DFT results

Within DFT (PBEsol), the (01-15) surface of SrLa2Si2S2 (space group R-3m) is found to have an E_surf of 0.93 J m⁻².
Within DFT (r2SCAN), orthorhombic Al3Ir2 (015) (space group No. 71) is found to have an E_surf of 1.70 J m⁻².
Within r2SCAN+rVV10, monoclinic SbSiSe3 (001) (space group No. 14) is found to have an E_surf of 0.24 J m⁻².
Within DFT (r2SCAN), tetragonal PbIn2Li (110) (space group No. 123) is found to have an E_surf of 0.44 J m⁻².